First-principles data

Within HSE06, the gallium-carbon pair (Ga_Si–C_i) in 4H-silicon carbide (4H polytype, charge 0, spin 1/2, on the quasi-cubic site of Si, about Cs symmetry, nucleus: Si with 4 C at 1.86 to 1.90 Å, 3.27 Å from the atom with the most spin, mean of 2 alike) (remark: rough, as it's sensitive to the k-mesh; the isotropic part lacks core polarization) is found to have a ²⁹Si isotropic hyperfine coupling constant of -11.4 MHz and an axial component b of the ²⁹Si hyperfine tensor (A∥ = a + 2b) of -0.17 MHz.
Ga on Zn's site next to interstitial O in InGaZnO4 (P2/m) (with its cations ordered, net spin 1 μB at charge 0 and 0 μB at charge -1) was studied in HISS (remark: one charge is never the lowest (negative U); such barriers missed their lab check, and real ones can be far lower), where its electron capture barrier Eb (classical, CCD, initial charge state q = 0) equals 0.00 eV, its Marcus barrier for electron capture in charge state 0 equals 0.00 eV, its classical hole trapping barrier from configuration-coordinate potential energy curves, defect charge -1 before capture equals 0.19 eV and its Eb (Marcus), hole capture, q = -1 equals 0.03 eV.
Within PBEsol + harmonic transition-state theory on rescaled r²SCAN geometries and vibrations, B migration by the interstitial mechanism in HfC (Fm-3m) (remark: not checked against measurements; most of the impurity would be trapped at vacancies, so a measured diffusivity would be lower) is found to have a common logarithm of the diffusion constant in m² s⁻¹ at 100 °C of -18.1, a common logarithm of the diffusion constant in m² s⁻¹ at 400 °C of -13.1, a common logarithm of the diffusion constant in m² s⁻¹ at 800 °C of -10.8, an apparent activation energy of the diffusion coefficient at 400 °C of 0.83 eV and a log10 of the diffusion pre-exponential factor D0 (m²/s) at 400 °C of -6.9.
The band of the bend of CH bonded to two C and Ir (the 6th highest in wavenumber of 6 such; 3 modes per cell) at the reacting site after the step RuCp2 → Ru(C5H5)* + C5H5* on Ir(111), with a quarter layer of O in fcc hollows (2×2) (1.0 nm² cell) was studied in rev-vdW-DF2 (remark: not checked against measurements; the product may have lower forms), where its per-cell infrared absorption intensity for light polarized normal to the surface equals 7.0 km/mol.
single-layer TiOI2 with the NbOI2-type structure (in a form with the cell's two metals shifted opposite ways, on the polar form's lattice) was studied in r²SCAN+rVV10 (remark: not checked against measurements), where its E_tot − E_tot(polar) equals 4.05 meV per 8-atom cell.
The etch step (*O)SiF3 + HCl(g) + H2O(g) → *OH + H2O(g) + SiClF3(g) (HCl breaking the last Si-O back bond, with H2O as the proton's relay; once the site has reacted with 2 HF) on α-cristobalite SiO2(101) at a single-silanol coverage of 4.9 groups/nm² (1.63 nm² surface cell) was studied in HSE06-D3(BJ)//r²SCAN+rVV10 with a CCSD(T) cluster correction (remark: not checked against measurements; a proton is already shared or passed in the adsorbed state), where its total adsorption energy of the two co-adsorbed reactants (negative for exothermic adsorption) equals -0.90 eV.
The band of the O-H stretch of hydrogen-bonded OH bonded to two Hf (the lower in wavenumber of 2 such; one mode per cell) at the reacting site after the step O-H* + Si2Cl6 → O-Si(SiCl3)Cl2* + HCl (SiCl3 = trichlorosilyl) on hydroxylated m-HfO2(-111) with 2.3 terminal and 2.3 bridging OH groups per nm² (cell area 1.3 nm²) was studied in PBEsol (remark: the product may have lower forms), where its mean internuclear distance r of the bonds taking part in the stretch equals 1.024 angstrom.
Within DD-RSH-CAM, a palladium dopant on an antimony site (Pd_Sb) in orthorhombic antimony selenide (Pnma) (4c site, 5-fold coordinated by selenium, average site–Se distance 2.84 Å) is found to have a most positive stable charge state of 1 e.
Within r²SCAN+rVV10, an O atom (in C5H7O2; bonded to C; accepting 2 H bonds from O) of reacted acetylacetone (enol) (split into C5H7O2 (on Ga) and H (on O)) on (010)-oriented β-Ga2O3 with a hydroxylated surface (terminal OH: 5.8 × 10¹⁴ cm⁻², bridging OH: 5.8 × 10¹⁴ cm⁻²) (areal coverage of 0.73 per square nanometer) (remark: other products may be lower) is found to have a r(O-C) of 1.27 angstrom, a d_min(H···A) for H-bonds accepted from O of 1.47 angstrom and a height above the topmost non-hydrogen atom of the adsorbate-free surface of 0.6 angstrom.
Within r2SCAN, an O atom (bonded to 3 In; 2.97 Å from the defect) at an O vacancy (charge 0; the missing O was bonded to 3 In and 1 Zn; nearest metals Zn at 1.8 Å, In at 1.8 Å, In at 2.5 Å, In at 2.7 Å and Zn at 3.8 Å) in amorphous InZnO_x (In/Zn = 2/1) (remark: not checked against measurements; a learned potential made the glass; with the core hole its sign may differ) is found to have an initial-state ΔBE(O 1s) vs. the O mean in the defect-free film of -0.55 eV and an initial-state oxygen 1s core-electron binding energy minus that of the same atom without the defect of -0.15 eV.
Within r²SCAN+rVV10, the reaction Hf(NMe2)3* + F* + HNMe2(g) → Hf(NMe2)4* + HF(g) at a top Hf atom (originally bonded to 6 F) on HfF4 (amorphous) (1.39 nm² surface cell) (remark: not checked against measurements; a state may be metastable; one site of one small amorphous model) is found to have a reaction energy for uptake of the ligand of 2.20 eV.
one adsorbed Sb atom on an Mo(100) substrate was studied in r²SCAN+rVV10 (remark: this method missed its lab check on barriers; the slab's magnetism may be an artefact), where its Ed (hopping, easiest direction) equals 1.212 eV.
An O atom (bonded to 1 Ga and 3 Zn; 3.08 Å from the defect) at an O vacancy (charge 0; the missing O was bonded to 4 Zn; nearest metals Zn at 1.5 Å, Zn at 1.8 Å, Zn at 1.9 Å, Zn at 2.5 Å and Zn at 3.3 Å) in amorphous Ga-Zn oxide (Ga:Zn = 1:5) was studied in r2SCAN (remark: not checked against measurements; a learned potential made the glass; with the core hole its sign may differ), where its initial-state ΔBE(O 1s) vs. the O mean in the defect-free film equals 0.41 eV and its initial-state oxygen 1s core-electron binding energy minus that of the same atom without the defect equals 0.06 eV.
Mg on Zr's site next to Si on Zr's site in monoclinic ZrO2 (P21/c) (charge -1, spin 1/2, about C1 symmetry, nucleus: O with 2 Zr at 2.09 to 2.15 Å, with the most spin) was studied in HSE06 (remark: this charge is never the stable one), where its atomic p spin population ρp (PAW sphere) equals 0.691 electrons.
Within ωB97M-V/SMD//B3LYP-D4, the third transition state of the Si-O bond rupture mechanism in the wet etching of SiO2 by aqueous HF2⁻ (cluster model Si(OSiH3)F2-OSiH3) (1 further explicit water, etchant at 1 mol/L, associative path; at this point: Si-O breaks and 2 H transfers) is found to have a Wiberg bond index (WBI) for the Si-O bond to the departing group of 0.27, an IAO atomic charge at the Si centre of 1.95 e and an IAO-derived partial atomic charge on the O being displaced of -0.84 e.
Within r²SCAN ΔSCF on HSE06 geometries, an O atom (bonded to 1 Si at 1.64 Å and 2 Zr at 2.13 to 2.23 Å; 4.9 Å from the defect's centre; 0.1 Å into the amorphous ZrO2 from the interface) at an O vacancy (charge +1; spin moment 1 μB; 2.8 Å into the amorphous ZrO2 from the interface) in a stack of amorphous ZrO2 on amorphous SiO2 (remark: atoms' shifts narrowly missed their lab check; one small model of the interface; the mean of any spin-split line; includes a wider rearrangement of the stack; atoms move off their sites) is found to have an O 1s core-level shift with respect to the mean binding energy in the interior of a-ZrO2 without the defect of 1.01 eV.
The reaction Si-C + H2S → Si-SH + H-C of one molecule with one Si-C bond in amorphous SiOCN network in which 11% of the atoms are hydrogen (simulation cell Si40O40N18C10H14) (lowest among the bonds of this kind examined) was studied in PBE0-D3(BJ) on r²SCAN+rVV10 geometries (remark: the same calculation in r2SCAN+rVV10 missed its lab check on reaction energies; the glass is a bond-switching model; includes a lasting rearrangement of the glass), where its energy change on reaction, starting from the free gas and the gas-free glass (negative when favoured) equals -2.70 eV.
Within transition-state theory on HSE06-D3(BJ)//r²SCAN+rVV10 with a CCSD(T) cluster correction, the etch step (*N)2(*NH)Si(CH3) + HCl(g) → (*N)2(*NH)SiCl + CH4(g) (HCl replacing CH3) on β-Si3N4(0001) with 6.0 × 10¹⁴ NH2/cm² and 6.0 × 10¹⁴ NH/cm² (1.50 nm² surface cell) (remark: r2SCAN+rVV10 missed its lab check on barriers; a higher saddle may lie on the way; the saddle may be that of another motion; this method's largest rise lies between other states) is found to have a common logarithm of the rate in s⁻¹ per empty site for crossing the barrier from the gas at 1 Torr and 250 °C of -8.8 and a common logarithm of the rate in s⁻¹ per empty site for crossing the barrier from the gas at 1 Torr and 600 °C of -3.7.
Within RPBE-D3//r²SCAN+rVV10, TaCl5 on the clean wurtzite ZnO(10-10) surface (coverage 0.75 per nm², reacted: split into TaCl3 (on O and Zn) and 2 × Cl (on Zn), 2 Ta-Cl bonds opened) (remark: not checked against measurements; other products may be lower) is found to have an adsorption energy of the reacted state relative to the gas-phase molecule (negative if exothermic) of -3.59 eV.
Interstitial Ni at the core of the 90° Shockley partial dislocation with Ga core atoms in GaP (gallium phosphide) (F-43m) (Burgers vector 1/6⟨112⟩, line along ⟨110⟩, glide plane (111), core structure: glide set, with the double-period reconstruction, one defect per 15.4 Å of line) was studied in r2SCAN (remark: this method missed its lab check in Si; includes the potential of a charged line, which depends on the cell), where its dislocation binding energy with the Fermi level at the middle of the band gap, positive if attractive, defect charge 0 in the bulk and +1 at the dislocation core equals 0.66 eV and its binding energy to the dislocation in charge state +1 (positive = attractive) equals 1.37 eV.
gaseous GaMe(SiMe3) (name: methyl(trimethylsilyl)gallium) was studied in G0W0@ωB97X-D3(BJ)//ωB97X-D3(BJ) (remark: not checked against measurements), where its EB of occupied level 7 (numbered from the HOMO, degenerate levels grouped) equals 13.7 eV, its EB of occupied level 8 (numbered from the HOMO, degenerate levels grouped) equals 13.8 eV, its EB of occupied level 9 (numbered from the HOMO, degenerate levels grouped) equals 14.4 eV, its EB of occupied level 10 (numbered from the HOMO, degenerate levels grouped) equals 14.6 eV, its EB of occupied level 11 (numbered from the HOMO, degenerate levels grouped) equals 15.7 eV and its EB of occupied level 12 (numbered from the HOMO, degenerate levels grouped) equals 21.6 eV.
An isolated 1.79 nm thick (100) slab of TaC (tantalum carbide) (Fm-3m) (8-atomic-layer-thick film) was studied in r2SCAN, where its density of states at the Fermi level equals 0.325 states/(eV atom).
Si-O bond breaking by H2O, with assistance from H3PO4, in the water-solvated Si(OSiH3)(OH)2-OH cluster model of SiO2 (3 additional explicit H₂O, etchant at 1 mol L⁻¹, associative reaction path) was studied in PBE0-D3(BJ)/SMD//B3LYP-D4 (remark: this method missed its lab check), where its Gibbs free energy of the reactant complex relative to the separated reactants at 25 °C equals 10.4 kJ/mol, its relative Gibbs energy of the intermediate adduct (25 °C, separated reactants taken as zero) equals 77.5 kJ/mol and its Gibbs free energy of the product complex relative to the separated reactants at 25 °C equals 12.1 kJ/mol.
Within r2SCAN, the magnesium-carbon pair (Mg_C–C_i) in C (carbon) (Fd-3m) (charge -1, C1 but nearly Cs symmetry, further mode above the host's phonon bands: the 2nd highest of 3, largest on a C with 4 C as neighbours) is found to have a harmonic frequency ω of 1444 cm⁻¹.